Simulation summary

With r²SCAN, we obtain for amorphous Ti–Cu–Ni–Nb–Zr (30 at.% Ti, 20 at.% Cu, 20 at.% Ni, 15 at.% Nb and 15 at.% Zr) (remark: a learned potential made the glass; this method failed its lab check) a total thermal conductivity at 300 K of 5.03 W/(m K), an electronic thermal conductivity at 300 K of 4.33 W/(m K) and a vibrational thermal conductivity at 300 K of 0.71 W/(m K).
With r²SCAN, we obtain for amorphous W–Ta–Si (68 at.% W, 21 at.% Ta and 11 at.% Si) (remark: a learned potential made the glass; this method failed its lab check) a total thermal conductivity at 300 K of 5.13 W/(m K), an electronic thermal conductivity at 300 K of 4.58 W/(m K) and a vibrational thermal conductivity at 300 K of 0.55 W/(m K).
With r²SCAN, we obtain for amorphous W–Cu–P (56 at.% W, 39 at.% Cu and 5 at.% P) (remark: a learned potential made the glass; some cells are partly ordered; this method failed its lab check) a total thermal conductivity at 300 K of 5.25 W/(m K), an electronic thermal conductivity at 300 K of 4.67 W/(m K) and a vibrational thermal conductivity at 300 K of 0.58 W/(m K).
Calculations on amorphous Cu–Y (62 at.% Cu and 38 at.% Y) with r²SCAN (remark: a learned potential made the glass; this method failed its lab check) yield a total thermal conductivity at 300 K of 5.70 W/(m K), an electronic thermal conductivity at 300 K of 5.18 W/(m K) and a vibrational thermal conductivity at 300 K of 0.52 W/(m K).
Calculations on amorphous MoW (atomic ratio Mo:W = 60:40) with r²SCAN (remark: a learned potential made the glass; some cells are partly ordered; this method failed its lab check) yield a total thermal conductivity at 300 K of 7.37 W/(m K), an electronic thermal conductivity at 300 K of 6.70 W/(m K) and a vibrational thermal conductivity at 300 K of 0.67 W/(m K).
With r²SCAN, we obtain for amorphous Mo–W–N (47 at.% Mo, 20 at.% W and 33 at.% N) (remark: a learned potential made the glass; this method failed its lab check) a total thermal conductivity at 300 K of 4.60 W/(m K), an electronic thermal conductivity at 300 K of 4.01 W/(m K) and a vibrational thermal conductivity at 300 K of 0.59 W/(m K).
Calculations on amorphous W65Al19Ni16 with r²SCAN (remark: a learned potential made the glass; some cells are partly ordered; this method failed its lab check) yield a total thermal conductivity at 300 K of 5.03 W/(m K), an electronic thermal conductivity at 300 K of 4.53 W/(m K) and a vibrational thermal conductivity at 300 K of 0.50 W/(m K).
Calculations on amorphous W–Ta–Si–B (50 at.% W, 15 at.% Ta, 8 at.% Si and 27 at.% B) with r²SCAN (remark: a learned potential made the glass; this method failed its lab check) yield a total thermal conductivity at 300 K of 4.57 W/(m K), an electronic thermal conductivity at 300 K of 4.06 W/(m K) and a vibrational thermal conductivity at 300 K of 0.51 W/(m K).
Calculations on amorphous Ni–W–B (50 at.% Ni, 28 at.% W and 22 at.% B) with r²SCAN (remark: a learned potential made the glass; this method failed its lab check) yield a total thermal conductivity at 300 K of 5.21 W/(m K), an electronic thermal conductivity at 300 K of 4.62 W/(m K) and a vibrational thermal conductivity at 300 K of 0.60 W/(m K).
Calculations on amorphous Ta–B (68 at.% Ta and 32 at.% B) with r²SCAN (remark: a learned potential made the glass; this method failed its lab check) yield a total thermal conductivity at 300 K of 4.53 W/(m K), an electronic thermal conductivity at 300 K of 4.03 W/(m K) and a vibrational thermal conductivity at 300 K of 0.49 W/(m K).
With r²SCAN, we obtain for amorphous Zr–Ca–Hf–Cu (41 at.% Zr, 27 at.% Ca, 23 at.% Hf and 9 at.% Cu) (remark: a learned potential made the glass; the alloy has partly unmixed; this method failed its lab check) a total thermal conductivity at 300 K of 3.98 W/(m K), an electronic thermal conductivity at 300 K of 3.60 W/(m K) and a vibrational thermal conductivity at 300 K of 0.38 W/(m K).
Calculations on amorphous Ti–Ni (54 at.% Ti and 46 at.% Ni) with r²SCAN (remark: a learned potential made the glass; some cells are partly ordered; this method failed its lab check) yield a total thermal conductivity at 300 K of 4.37 W/(m K), an electronic thermal conductivity at 300 K of 3.53 W/(m K) and a vibrational thermal conductivity at 300 K of 0.84 W/(m K).
Calculations on amorphous Ni–W–Ir–B (50 at.% Ni, 24 at.% W, 14 at.% Ir and 12 at.% B) with r²SCAN (remark: a learned potential made the glass; this method failed its lab check) yield a total thermal conductivity at 300 K of 5.59 W/(m K), an electronic thermal conductivity at 300 K of 5.01 W/(m K) and a vibrational thermal conductivity at 300 K of 0.57 W/(m K).
With r²SCAN, we obtain for amorphous Ti–Cu–B (50 at.% Ti, 29 at.% Cu and 21 at.% B) (remark: a learned potential made the glass; this method failed its lab check) a total thermal conductivity at 300 K of 4.46 W/(m K), an electronic thermal conductivity at 300 K of 3.76 W/(m K) and a vibrational thermal conductivity at 300 K of 0.70 W/(m K).
Calculations on amorphous Zr53Cu20Ni16Ta11 with r²SCAN (remark: a learned potential made the glass; this method failed its lab check) yield a total thermal conductivity at 300 K of 5.24 W/(m K), an electronic thermal conductivity at 300 K of 4.66 W/(m K) and a vibrational thermal conductivity at 300 K of 0.57 W/(m K).
Calculations on amorphous Zr67Cu33 with r²SCAN (remark: a learned potential made the glass; this method failed its lab check) yield a total thermal conductivity at 300 K of 5.22 W/(m K), an electronic thermal conductivity at 300 K of 4.60 W/(m K) and a vibrational thermal conductivity at 300 K of 0.62 W/(m K).